Simulation summary

Crystal	Space group	System	Theory	Remark	Result
hydroxylated α-Al2O3 (0001) facet with bridge-bonded OH at a surface concentration of 15.3/nm²	-	C atom (in C10H14IrO4; bonded to 3 H and C; C-C 1.52 Å; one of 2 alike) of the adsorbed product of the step O-H* + Ir(acac)3 → O-Ir(acac)2* + Hacac, coverage 0.73 per nm²	PBEsol ΔSCF on r2SCAN+rVV10 geometries	not checked against measurements; the product may have lower forms	core-level C 1s binding-energy shift (relative to C bonded to 3 H and C in gaseous Ir(acac)3) -1.39 eV
La atom dissolved interstitially in amorphous In2O3	-	Fermi level at mid-gap	HSE06 on r2SCAN geometries	not checked against measurements; a learned potential made the glass	ground-state charge state 3 e
the reaction CN* → C* + N* on Al/Co-terminated CoAl(110) precovered with 6.6 Al(CH3) per nm²	-	0.91 nm² cell	optB88-vdW//rev-vdW-DF2	not checked against measurements; the program warned about an electronic state	reaction energy for separately adsorbed reactants and products 0.67 eV
clean AlN(10-10) surface	-	Xe atom (bonded to Al of the surface) of reacted XeF2 (split into Xe (on Al) and 2 × F (on Al)), coverage 1.08 per nm²	PBEsol ΔSCF on r2SCAN+rVV10 geometries	not checked against measurements; other products may be lower	XPS chemical shift of Xe 3d5/2 vs. Xe bonded to 2 F in XeF2(g) -3.99 eV
HfZrO4	Pc	N on the O site, on the O site with 2 Hf + 2 Zr neighbours at a mean 2.19 Å, net spin 0 μB at charge +5 and 1 μB at charge +4, in a metastable form at charge +5	hybrid DFT (HSE06)	it has rearranged away from the named sites; one charge is never the lowest (negative U); an unsure charge correction; a lower structure may be missing; the host also self-traps holes; such energies were too low in their lab check	vertical absorption energy for exciting a valence band electron to the defect at charge +5 1.78 eV
amorphous mixed oxide of indium, gallium and zinc in the atomic proportions 1:4:1	-	In atom (bonded to 5 O; 3.08 Å from the defect) at interstitial H (charge -1; as H on metal; nearest metals Zn at 1.8 Å, In at 1.9 Å, Ga at 2.9 Å, Zn at 2.9 Å and In at 3.1 Å)	DFT (r2SCAN)	such values missed their lab check, which had only other elements; a learned potential made the glass; usually not the lowest form at this charge	indium-115 quadrupolar coupling C_Q 311 MHz; electric field gradient asymmetry parameter 0.58
amorphous Ga-Zn-O with Ga:Zn = 5:1	-	Ga atom (bonded to 4 O; 3.51 Å from the defect) at interstitial H (charge -1; as H on metal; nearest metals Ga at 1.5 Å, Ga at 2.7 Å, Ga at 2.8 Å, Ga at 3.2 Å and Zn at 3.4 Å)	HSE06 on r2SCAN geometries	such values missed their lab check; a learned potential made the glass; usually not the lowest form at this charge	gallium-71 quadrupolar coupling C_Q -13.8 MHz
amorphous In-Ga-O with In:Ga = 1:5	-	Ga atom (bonded to 4 O; to 5 O without the defect; 2.59 Å from the defect) at an O vacancy with one H 4.1 Å away (charge +1; as H on metal; the missing O was bonded to 3 Ga; the metals nearest to the vacant site are Ga at 2.2 Å, Ga at 2.6 Å, Ga at 2.9 Å, Ga at 3.1 Å and Ga at 3.1 Å)	LAK on r2SCAN geometries	such values missed their lab check; a learned potential made the glass	gallium-71 quadrupolar coupling C_Q 18.4 MHz
an S vacancy near the interface of amorphous SiO2 on monolayer MoS2	-	1.5 Å into the monolayer MoS2 from interface 1, at a site bonded to 3 Mo	HISS	one site in one model; a broken-symmetry spin state; the same calculation in HSE06 missed its lab check	(0/-1) charge transition level above the VBM of monolayer MoS2 1.18 eV
Mo2C	Pbcn	tantalum impurity atoms dissolved, rich limits set by the pure elements or spontaneous vacancies, ignoring other compounds	PBEsol on r2SCAN geometries	the same calculation in r2SCAN missed its lab check	equilibrium Ea for Mo-vacancy-assisted diffusion from the ground-state site, Mo-rich 5.67 eV; equilibrium activation energy Q for diffusion via Mo vacancies in the C-rich limit, measured from its lowest-energy site 5.36 eV
alpha-quartz SiO2	P3221	complex formed by a H interstitial and Ga on the Si site, in its lowest form at each charge	HSEsol	not checked against measurements	relaxation volume for q = +1, EF at the VBM 7.2 Å3; relaxation volume for q = +1, EF at the CBM 23.9 Å3
β-Si3N4(0001) with 6.0 NH2 and 6.0 NH per nm²	-	band of the twist of NH2 bonded to two Si (mixed with the Mo-N stretch of N bonded to Mo and Si; one mode per cell) at the reacting site after the step N-H* + MoF6 → N-MoF5* + HF, 1.5 nm² cell	DFT-PBEsol	not checked against measurements; other bonds also changed, which the equation doesn't show; the product may have lower forms; rough, from few k-points	IIR per cell (in-plane, x + y) 90 km/mol